Simulation summary

Within PBEsol, cubic FeP₁₅Tb₁₆ (Im-3m, No. 229) is found to have a mass per unit volume of 7.13 g/cm³, a formation energy ΔEcp relative to the most competing phases of 74 meV/atom and a DOS at the Fermi level of 0.21 per eV per atom.